First-principles data

PBEsol+U run on K₂NaUF₆ [#225] (remark: doubtful) finished: DOS near E_F (about ±0.2 eV) = 0.879 states/eV per atom, degree of spin polarisation around E_F = 96.04 %
BLYP run on Ca₂Pt₂Al [#71] finished: DOS near E_F (about ±0.2 eV) = 0.429 states/eV per atom
DFT (PBEsol) run on CaLaGaSn [#38] finished: DOS near E_F (about ±0.2 eV) = 0.558 states/eV per atom, average electron speed at the Fermi level = 3.003 10⁵ m/s, G_VRH = 29.51 GPa, modulus of elasticity (Hill average) = 74.35 GPa, polycrystalline Poisson's ratio ν (Hill average) = 0.260, longitudinal wave velocity of the polycrystalline aggregate = 4.113 km/s
PBEsol+SOC run on MnFeGe2 [P4/mmm], -2.25% biaxial strain in the (100) plane finished: DOS near E_F (about ±0.2 eV) = 0.733 states/eV per atom, max. atomic spin moment m_s = 0.724 μB, maximum absolute site-resolved orbital moment m_orb = 0.014 μB
HISS run on Zr5Se4 [I4/m] finished: DOS near E_F (about ±0.2 eV) = 0.523 states/eV per atom
r2SCAN meta-GGA run on CaPtAl₂ [#63], on the lattice of BaPtAl2 finished: DOS near E_F (about ±0.2 eV) = 0.480 states/eV per atom
BLYP run on BaRu₂GeP [#107] finished: DOS near E_F (about ±0.2 eV) = 0.458 states/eV per atom
HSE06 hybrid DFT run on La₄TiAsTe₂ [#10] finished: DOS near E_F (about ±0.2 eV) = 0.419 states/eV per atom, degree of spin polarisation around E_F = -24.62 %, max. atomic spin moment m_s = 2.387 μB
r2SCAN meta-GGA run on MgPd₄Ag₄ [#139], +3% biaxial strain in the (110) plane finished: DOS near E_F (about ±0.2 eV) = 0.312 states/eV per atom, strain energy = 7.978 meV per atom, mean in-plane stress σ_∥ (positive = tensile) = 2.321 GPa
rVV10+SOC run on NaUO₄ [#166], +2.4% biaxial strain in the (0001) plane finished: DOS near E_F (about ±0.2 eV) = 0.318 states/eV per atom, strain energy = 12.96 meV per atom, mean in-plane stress σ_∥ (positive = tensile) = 6.120 GPa
OFR2 run on Zr₂S [#194] finished: DOS near E_F (about ±0.2 eV) = 0.417 states/eV per atom
HSE06 hybrid DFT run on SrCaFeGeO₆ [#216] finished: DOS near E_F (about ±0.2 eV) = 0.113 states/eV per atom, degree of spin polarisation around E_F = 99.95 %, max. atomic spin moment m_s = 3.713 μB